Simulation summary

Calculations on a vacancy on the Ti sublattice (V_{Ti}) in anatase (titanium dioxide) (spin-polarized, total moment 1 μB at charge state -1 and 0 μB at charge state -2, not the lowest-energy structure but a metastable one at charge state -1) with HSE06 (remark: one charge is never the lowest (negative U); the carrier changes its orbital on the way; the host also self-traps holes; from an extrapolated curve; such barriers missed their lab check, and real ones can be far lower) yield a classical capture barrier from the configuration-coordinate curves (hole capture at charge -2) of 0.00 eV.

With HSE06, we obtain for the Al–N complex (Al_{Ge}–N_{O}) in quartz-type germanium dioxide (minimum-energy configuration at every charge state) (remark: the supercell may bias an open shell's anisotropy; depends on the cell's size; not checked against measurements) a change in formation energy at a hydrostatic volume change of -1.5% (charge +1, Fermi level at the valence band top) of -17 meV, a change in formation energy at a hydrostatic volume change of +1.5% (charge +1, Fermi level at the valence band top) of 19 meV, a change in formation energy at -2% biaxial strain in the (001) plane (charge +1, Fermi level at the valence band top) of 95 meV, a change in formation energy at +2% biaxial strain in the (001) plane (charge +1, Fermi level at the valence band top) of -69 meV, a change in formation energy at -1% strain under uniaxial stress along [100] in the most favourable orientation (charge +1, Fermi level at the valence band top) of -35 meV and a change in formation energy at +1% strain under uniaxial stress along [100] in the most favourable orientation (charge +1, Fermi level at the valence band top) of -53 meV.

Calculations on an ordered alloy with Co on 1 of 16 Ru sites in Ru (P63/mmc) (neutral Ru15Co cell of symmetry P-6m2, in tension along [0001], other stresses relaxed) with RPBE (remark: may be of another magnetic state) yield a true tensile stress (at 1% tensile strain) of 4.98 GPa, a true tensile stress (at 2.5% tensile strain) of 12.0 GPa, a true tensile stress (at 5% tensile strain) of 22.4 GPa, a true tensile stress (at 7.5% tensile strain) of 30.9 GPa, a true tensile stress (at 8.8% tensile strain) of 33.9 GPa and a true tensile stress (at 9.4% tensile strain) of 34.9 GPa.

Calculations on the WSi2(112) surface reaction WF6* → WF5* + F* (tetragonal structure, Si-terminated slab, 14.5 at./nm² of preadsorbed Si) (surface cell area 1.24 nm²) with optB88-vdW//rev-vdW-DF2 (remark: the same calculation in rev-vdW-DF2 missed its lab check on clean surfaces' barriers; an adsorbed state may be short-lived; the search may have missed a lower arrangement of the layer; the saddle is mainly another motion than the bond's breaking) yield an activation barrier from the adsorbed reactant of 0.09 eV.

Calculations on (001)-oriented polar orthorhombic Hf0.5Zr0.5O2 (space group Pca2_1) between short-circuited oxygen-terminated RuO2(100) electrodes (8 cation planes thick, ordered alloy, rutile RuO2 strained to fit the film, abrupt single-domain model, polarization counted from cubic fluorite, with 1/2 N added for each outermost cation at its top interface, polarized away from the top interface) with TASK on r2SCAN+rVV10 geometries (remark: not checked against measurements; sensitive to spin; sensitive to spin in the reference capacitor; the reference film became distorted at an interface) yield a shift of the top interface's electron barrier from the stoichiometric interface's of -0.36 eV.

With r2SCAN on PBEsol geometries, we obtain for randomly placed In atoms on Cu sites in Cu (Fm-3m) (25.0 per 100 lattice sites) (remark: the lattice partly rebuilt itself on relaxing; a cell changed shape, which a film might not allow) a density of states at the Fermi level of 0.29 states/(eV atom).

With r2SCAN + T-matrix, we obtain for Ga on the Sn site (Ga_{Sn}) in rutile tin dioxide (charge state +1) (remark: not checked against measurements; the defect's scattering is probably a little low; a charged defect's resonance can depend on the cell's size) a lowest resonant phonon-scattering frequency (sharp or broad, from the scattering phase shifts) of 4.4 THz.

With binary-encounter-Bethe (BEB) theory on G0W0 levels//ωB97X-D3(BJ), we obtain for gaseous SiCl3(OiPr) (name: trichloro(isopropoxy)silane) (remark: not checked against measurements) a total electron-impact ionization cross section at 12 eV of 0.0701 Å², a total electron-impact ionization cross section at 15 eV of 2.10 Å², a total electron-impact ionization cross section at 20 eV of 7.30 Å², a total electron-impact ionization cross section at 30 eV of 14.8 Å², a total electron-impact ionization cross section at 50 eV of 21.1 Å² and a total electron-impact ionization cross section at 70 eV of 22.4 Å².

With r2SCAN-D4/SMD//B3LYP-D4, we obtain for the aqueous reaction in which the HO2⁻ anion oxidizes the germanium–silicon bond of the SiGe model cluster Ge(OH)2F-SiH3 (extra explicit H2O: 3, etchant: 1 mol/L, reaction type: multistep oxidation) (remark: this method missed its lab check; another path, with a much lower barrier, may be taken instead; ωB97M-V's barriers for Ge and SiGe are far above those from measured etch rates) a Gibbs energy barrier at 25 °C (largest rise from the reactants or any minimum reached first) of 38.6 kJ/mol and a log10 of the Eyring rate per bond in s⁻¹ (25 °C, 1 mol/L of etchant) of 6.0.

Calculations on SiH2I2 adsorbed on Si-terminated C54-TiSi2(111) precovered with 8.8 Br per nm² (1.36 nm² cell) with optB88-vdW//rev-vdW-DF2 (remark: the same calculation in rev-vdW-DF2 missed its lab check on clean surfaces; the surface itself rearranges; the layer rearranges into a lower form than its reference; the layer has a lower arrangement that the search missed; the search may have missed a lower arrangement of the layer; may include a further rebuilding of the surface; the layer is metastable) yield an adsorption energy (negative if bound) of -0.56 eV.

With HSE06, we obtain for Ag on the Hf site (Ag_{Hf}) in HZO (HfZrO4) (Cmmm) a zero phonon line (electron capture at charge -2) of 2.80 eV, a relaxation energy (electron capture at charge -2) of 1.09 eV, a mean phonon energy (electron capture at charge -2) of 70 meV, a lower bound on the Huang Rhys factor (electron capture at charge -2) of 15.4, a classical barrier to nonradiative capture (electron capture at charge -2) of 0.68 eV and an emission peak if radiative (electron capture at charge -2) of 1.72 eV.

Calculations on a Zn atom (neighbours O at 1.99, 2.03, 2.06 and 2.08 Å; H at 1.73 Å; nearest metal In at 2.93 Å; 1.73 Å from the defect) at an O vacancy with one H 2.7 Å away (charge -1; as H on metal; the missing O was bonded to 1 In and 2 Zn; the metals nearest to the vacant site are Zn at 1.2 Å, Zn at 1.8 Å, In at 2.3 Å, Ga at 2.9 Å and Ga at 2.9 Å) in amorphous InGaZnO4 (a-InGaZnO4) with r2SCAN (remark: not checked against measurements; a learned potential made the glass; metals trap two of the electrons, and in HSE06 such forms are almost never as stable as charge +1; without the cell's charged background, about 0.2 eV higher per unit of positive charge; with the core hole its sign may differ) yield an initial-state Zn 1s binding-energy shift (relative to its element's mean in the defect-free film) of 0.13 eV and an initial-state Zn 1s binding-energy shift (relative to the same atom without the defect) of 0.02 eV.

Calculations on a C atom (bonded to 2 H, C and Ga; C-C 1.52 Å, C-Ga 2.00 Å) of intact adsorbed GaEt3 on bare Co(0001) (coverage 1.19 per nm²) with RPBE ΔSCF on r2SCAN+rVV10 geometries (remark: not checked against measurements; at best metastable, as a reacted form is lower) yield a core-level C 1s binding-energy shift (relative to C bonded to 2 H, C and Ga in gaseous GaEt3, after adding the adsorbate-free surface's work function) of -1.37 eV.

With ωB97M-V//ωB97X-D3(BJ), we obtain for the gas-phase reaction Mo(MeCp)(CO)(NO) + Si(NH2)(OSiH3)3 → MoH(NHSi(OSiH3)3)(MeCp)(CO)(NO) (second reactant: a molecular model of an amino group on oxide; surface modeled: silicon oxynitride) a Eckart tunneling factor at the highest transition state (100 °C) of 1, a Eckart tunneling factor at the highest transition state (200 °C) of 1, a Eckart tunneling factor at the highest transition state (300 °C) of 1 and a Eckart tunneling factor at the highest transition state (400 °C) of 1.

Calculations on Hf0.5Zr0.5O2:Ti (Pca2₁, Ti on 12.5% of cation sites) (in-plane lattice fixed to the polar phase's (001) plane at +2% biaxial strain, most stable orientation of this phase, one Hf14Zr14Ti4O64 special quasirandom structure) with r2SCAN+rVV10 yield a mean Bader charge of Ti of 2.36 e, a mean Bader charge of Hf of 2.73 e, a mean Bader charge of Zr of 2.69 e and a mean Bader charge of O of -1.33 e.

Calculations on an ordered monolayer of the sulfonic acid C10H5F17O3S (R-SO3H → RSO3* + ½ H2, R = 1H,1H,2H,2H-perfluorodecyl) on Ag(111) (clean surface) (2.32 × 10¹⁴ molecules/cm², 1 per cell) with rev-vdW-DF2 (remark: this kind of calculation missed its lab check; such changes were mostly too negative) yield a change in work function on coating of 0.82 eV.

Calculations on In on Cd's site next to P on Te's site in zinc-blende CdTe (F-43m) (charge 0, C3v symmetry, local vibrational mode: the highest of 2, mainly a stretch of In-P) with HSE06 at r2SCAN's lattice yield a harmonic wavenumber (64-site cell, one k-point) of 318 cm-1.

With HSE06 on r2SCAN geometries, we obtain for an O atom (bonded to 2 Ga; 4.00 Å from the defect) at an O vacancy (charge 0; the missing O was bonded to 4 Ga; nearest metals Ga at 1.9 Å, Ga at 1.9 Å, Ga at 2.4 Å, Ga at 2.8 Å and Ga at 3.1 Å) in a-In-Ga-O (cation ratio In:Ga = 1:5) (remark: such values missed their lab check; a learned potential made the glass; includes a lasting rearrangement of the glass; the sign means little, as η is near 1) a quadrupole coupling C_Q of ¹⁷O of 3.86 MHz.

Calculations on Al on Ga's site next to Ti on Ga's site in β-Ga2O3 (C2/m) (charge +1, on the Ga site with 6 O at 1.94 to 2.07 Å, atom: Ti with 6 O at 1.88 to 2.11 Å, part of the defect) with r2SCAN ΔSCF (remark: such values missed their lab check, which had only other elements) yield an initial-state part of the Ti 2p shift (relative to Ti on Ga's site at charge +1) of 0.02 eV.

With RPBE//rev-vdW-DF2, we obtain for the elementary step Ir(acac)(CO)2(ads) → Ir(acac)(CO)(ads) + CO(ads) on C2H5-precovered Ir(111) (5.0 C2H5/nm²) (1.61 nm² cell, acac: acetylacetonate) (remark: the reactant is unbound in this method, so this means little) an activation barrier from the adsorbed reactant of 0.25 eV.

Calculations on an O atom (bonded to 1 In, 1 Ga and 1 Zn; 2.61 Å from the defect) at an O vacancy (charge +2; the missing O was bonded to 2 In and 2 Zn; nearest metals Zn at 1.8 Å, In at 2.3 Å, In at 2.3 Å, Zn at 2.8 Å and Ga at 3.3 Å) in amorphous 1:1:2 indium-gallium-zinc oxide with HSE06 on r2SCAN geometries (remark: such values missed their lab check; a learned potential made the glass) yield a quadrupole coupling C_Q of ¹⁷O of 4.51 MHz.

With HSE06 ΔSCF on r2SCAN geometries, we obtain for the Zn–Zr complex (Zn_{Al}–Zr_{Al}) in corundum (alumina) (charge 0, atom: O with 2 Al at 1.84 Å, 1 Zr at 2.07 Å and 1 Zn at 2.30 Å, 2.1 Å from the defect) (remark: such values missed their lab check) a core-level O 1s binding-energy shift (relative to the perfect crystal) of -0.43 eV.

With HSE06 on r2SCAN+rVV10 geometries, we obtain for a bilayer of boron phosphide on WSSe (Se-W-S from the bottom) in AbA Bc stacking (stacking listed bottom to top, anions in uppercase, layers strained to a common in-plane lattice constant) (remark: not checked against measurements) a calculated band gap of 1.30 eV.

Calculations on Hf0.5Zr0.5O2 (polar orthorhombic, No. 29) doped with Mg and Nb on 6.25% and 12.5% of the cation sites respectively (zero stress, single Hf13Zr13Nb4Mg2O64 SQS, homogeneous polarization switching via Pbcm, O ions crossing the cation planes) with r2SCAN+rVV10 yield a mean travel of the anions relative to the cations of 0.706 Å and an effective charge of an anion over its travel of -2.02 e.